Calculated properties

r²SCAN+rVV10 predicts that an inhibitor layer of ethanol (bound by EtOH → C2H5O* + ½ H2) on clean Ru(0001) surface (1.57 nm² slab cell, inhibitor loading 0.6 molecules/nm²) has an A_vdW/A_surface, with A_vdW the area covered by the molecules' van der Waals spheres of 0.12, a maximum opening diameter of 10.4 angstrom and a mean z_top of the molecules above the surface of 4.5 angstrom. PBEsol ΔSCF on r²SCAN+rVV10 geometries gives an O atom (in CH4O2S, which has no bond to the surface; bonded to H and S; donating an H bond to O) of reacted MeSO3H (split into CH4O2S (with no bond to the surface) and O (on Si)) on Si(100)-2×1 surface saturated with H–Si–Si–OH dimers, all oriented the same way within a row (at a coverage of 0.85/nm²) (remark: not checked against measurements; other products may be lower) a core-level O 1s binding-energy shift (relative to O bonded to H and S in gaseous MeSO3H) of -3.16 eV. r²SCAN gives a Zn atom (bonded to 4 O; 3.79 Å from the defect) at an O vacancy holding one H (charge -1; as H on metal; the missing O was bonded to 1 In, 1 Ga and 1 Zn; nearest metals Zn at 1.8 Å, In at 2.3 Å, Ga at 2.8 Å, Zn at 3.2 Å and Ga at 3.5 Å) in a-In–Ga–Zn–O with cation ratio In:Ga:Zn = 1:3:2 (remark: such values missed their lab check; a learned potential made the glass; metals trap two of the electrons, and in HSE06 such forms are almost never as stable as charge +1; includes a lasting rearrangement of the glass) a ⁶⁷Zn quadrupolar coupling constant C_Q of -20.2 MHz and a η (EFG) of 0.30. CCSD(T)//ωB97X-D3(BJ) gives the gas-phase dissociation BH(OH) → B(OH) + H (remark: not checked against measurements) a bond dissociation energy (BDE) at 0 K of 2.26 eV. ωB97M-V//ωB97X-D3(BJ) gives the gas-phase dipolar dissociation e⁻ + BH(AsH3) → BH⁻ + AsH3⁺ + e⁻ (remark: not checked against measurements; a ground state's spin is unsure; a species has a lower, rearranged form; the neutral has a lower form) a 0 K thermochemical limit for the reaction of 9.74 eV. LC-ωPBE-D3(BJ)/SMD//B3LYP-D4 gives the aqueous cleavage of the Si-O bond of Si(OH)3-OH by water (helped by H3PO4) (associative pathway, 3 additional explicit waters, etchant concentration 1 mol/L) (remark: this method missed its lab check) an activation free energy at 25 °C (largest rise from the reactants or any earlier minimum) of 77.4 kJ/mol and a log10 of the pseudo-first-order Eyring rate constant per bond in s⁻¹ at 25 °C and 1 mol/L etchant of -0.8. optB88-vdW//rev-vdW-DF2 predicts that MoF5 adsorbed on Mo/Si-terminated tetragonal MoSi2(110) (remark: the same calculation in rev-vdW-DF2 missed its lab check) has an adsorption energy, with more negative values meaning stronger binding of -3.57 eV and a formation energy referenced to solid Mo and gas-phase HF and H2 of -4.60 eV. harmonic transition-state theory on r²SCAN+rVV10//rev-vdW-DF2 predicts that the decomposition of surface-bound CH2CF2 to surface-bound CHCF2 and hydrogen adatom on Ir(111) (remark: the same calculation in rev-vdW-DF2 missed its lab check on barriers) has a decadic logarithm of the forward rate coefficient in s⁻¹ at 200 °C of 11.1, a decadic logarithm of the forward rate coefficient in s⁻¹ at 300 °C of 11.4, a decadic logarithm of the forward rate coefficient in s⁻¹ at 400 °C of 11.6, a log10(k_rev/s⁻¹) at 300 °C, per site at unit coverages of 8.6 and a reactive sticking coefficient at 300 °C (log10) of 0.0. PBE0-D3(BJ) gives the gas-phase reaction W(NMe2)6 → W(NMe2)5 + NMe2 a r(W-N), leaving ligand, reactant geometry of 2.021 angstrom, a cumulative Wiberg-Mayer bond order of the leaving ligand to the remaining fragment of 0.86, an inverse compliance constant of the breaking bond of 288 N/m, a total Bader charge of the departing ligand in the reactant complex of -0.46 e and a vertical electronic dissociation energy (unrelaxed fragments) of 325 kJ/mol. r²SCAN+rVV10 gives a loss peak (mostly the O-H stretch of hydrogen-bonded OH bonded to Si; the higher in wavenumber of 2 such) in the infrared difference spectrum (after less before, reacting groups only, field normal to the surface, 20 cm-1 line width) of the step O-H* + HfCl4 → O-HfCl3* + HCl on a-SiO2 terminated by OH at an areal density of 4.1 nm⁻² (cell covering 1.5 square nanometres) (remark: such values missed their lab check in r2SCAN+rVV10; one small patch, and a learned potential made the glass; the product may have lower forms) a wave number (harmonic) of 3679 cm^-1. r²SCAN predicts that nitrogen hopping between interstitial positions in cubic boron arsenide (path: the lowest for long-range travel, charge -1) (remark: a rival form or path lies close; not checked against measurements) has a migration barrier at a hydrostatic volumetric strain of -1.5% of 1.440 eV, a migration barrier at a hydrostatic volumetric strain of +1.5% of 1.415 eV, an activation energy for migration in the most favorable orientation, (001) biaxial strain of -2% of 1.430 eV, an activation energy for migration in the most favorable orientation, (001) biaxial strain of +2% of 1.399 eV, a migration energy at -1% strain under uniaxial stress along [110], most favorable orientation of 1.430 eV and a migration energy at +1% strain under uniaxial stress along [110], most favorable orientation of 1.416 eV. HSE06 on r²SCAN geometries gives an O atom (bonded to 1 In and 2 Ga at 1.89 to 2.07 Å) in reduced-density amorphous InGaZnO4 (ρ = 5.53 g cm⁻³) (no defects, quench #6) (remark: such values missed their lab check; a learned potential made the glass) an oxygen-17 quadrupolar coupling C_Q of 6.33 MHz. r²SCAN gives interstitial fluorine at a coherent (112) twin boundary in tungsten (Im-3m, cubic) (remark: not checked against measurements; may not be converged with the cell's size) a segregation energy at the lowest-energy site in the fault (negative = bound) of -1.514 eV. PBEsol predicts that arsenic replacing oxygen (AsO) in alpha-aluminum oxide (R-3c, rhombohedral) (in the q = -1 charge state) has a smallest eigenvalue of the on-site force-constant matrix of As of 11.9 eV/Å², an intermediate principal value of the onsite force-constant tensor Φii of the arsenic atom of 32.0 eV/Å² and an on-site force constant of As along the stiffest direction of 44.6 eV/Å². r²SCAN gives the (212) twin boundary in C11b WSi2 (remark: not checked against measurements) a grain boundary energy of 2.106 J m-2 and an excess volume per unit interface area of 0.26 angstrom. r²SCAN+rVV10//rev-vdW-DF2 predicts that the elementary step Mo(CO)3* + * → Mo(CO)2* + CO* on Mo(321) (remark: this method puts whole depositions too far uphill) has a ΔEr (each adsorbed species calculated separately) of -0.15 eV. LC-ωPBE-D3(BJ)/SMD//B3LYP-D4 predicts that the aqueous cleavage of the Ge-H bond of Ge(GeH3)2(OH)-H (a cluster model of germanium) by HF (3 further explicit waters, etchant at 1 mol/L, an alternative to the lowest path found, associative path) (remark: this method missed its lab check; ωB97M-V's barriers for Ge and SiGe are far above those from measured etch rates) has an activation free energy at 25 °C (largest rise from the reactants or any earlier minimum) of 131.2 kJ/mol. HSE06 gives wurtzite GaN with Sc on 25% of the cation sites (stress-free, one quasi-random Ga36Sc12N48 cell) (remark: not checked against measurements) a static relative permittivity εr normal to c at constant strain of 10.05 and a static dielectric constant parallel to c at constant strain, ε∥^S of 12.13. HSE06 predicts that amorphous indium-gallium oxide with a cation ratio of In:Ga = 2:1 (remark: a learned potential made the glass; not checked against measurements) has a ⟨me*⟩ of 0.234 mₑ. PBEsol predicts that polar orthorhombic HfO2 (space group 29) with cation-site Lu at 12.5% and compensating O vacancies on 3.12% of the O sublattice (cell and ions relaxed to zero stress, single Hf28Lu4O62 SQS cell) (remark: not checked against measurements) has a bulk modulus (Voigt–Reuss–Hill average) of 206 GPa and a shear modulus G (VRH) of 89 GPa. r²SCAN+rVV10 gives the reaction O-Hf(NMe2)3* + H2O → O-Hf(NMe2)2(OH)* + HNMe2 (co-reactant's ligand exchange; following O-H* + Hf(NMe2)4 → O-Hf(NMe2)3* + HNMe2; the grafted Hf is bonded to two O and one OH of the surface) on hydroxylated monoclinic ZrO2(001), with 7.5 bridging OH per nm² (1.07 nm² cell) (remark: this method missed its lab check on barriers) an activation barrier from an intermediate of 0.27 eV, a ΔETS with reactants at infinite separation as reference of -0.94 eV, a reverse activation energy from an intermediate of 0.45 eV and an effective energy barrier including the desorption step (largest climb from any state to any later state) of 1.06 eV. LC-ωPBE-D3(BJ)/SMD//B3LYP-D4 predicts that the oxidation of the Ge–Si bond in the SiGe cluster model GeH2(SiH3)-SiH3 by H2SO5 in aqueous solution (one-step oxidation mechanism, with 3 additional explicit waters, etchant as a preformed complex at 1 M) (remark: this method missed its lab check) has a G_rel of the reactant complex (RC) at 25 °C, with the infinitely separated reactants set to zero of 29.0 kJ/mol, a Gibbs energy of the transition state relative to the separated reactants (Ge-O forms, Si-O forms, Ge-Si breaks, O-O breaks and 2 H transfers, 25 °C) of 147.2 kJ/mol and a relative free energy of the product complex (PC) at 25 °C, with the sum of the isolated reactants set to zero of -419.2 kJ/mol. HSE06 on r²SCAN geometries gives a Ga atom (neighbours O at 1.79, 1.82, 1.86 and 1.88 Å; nearest metal Ga at 3.10 Å; 4.55 Å from the defect) at an O vacancy (charge +1; the missing O was bonded to 2 Ga and 2 Zn; nearest metals Ga at 1.8 Å, Zn at 2.1 Å, Ga at 2.4 Å, Zn at 2.5 Å and Ga at 3.4 Å) in amorphous GaZnO_x (Ga/Zn = 2/1) (remark: a learned potential made the glass; this form is never the stable one in HSE06) a local s spin magnetization inside the PAW sphere of 0.003 electrons, a p contribution to the atom's net spin in its projector augmented-wave (PAW) sphere of 0.003 electrons and a local d spin magnetization in the PAW sphere of 0.001 electrons. r²SCAN predicts that an O atom (bonded to 1 In and 2 Ga; 2.99 Å from the defect) at interstitial H (charge -1; as a hydroxyl; nearest metals Ga at 2.5 Å, In at 2.5 Å, In at 2.6 Å, In at 2.7 Å and Zn at 2.8 Å) in a-In–Ga–Zn–O with cation ratio In:Ga:Zn = 1:1:4 (remark: such values missed their lab check; a learned potential made the glass; it may ionize in a larger cell; metals trap two of the electrons, and in HSE06 such forms are almost never as stable as charge +1; includes a lasting rearrangement of the glass) has an oxygen-17 quadrupolar coupling C_Q of 5.08 MHz and a η (EFG) of 0.58.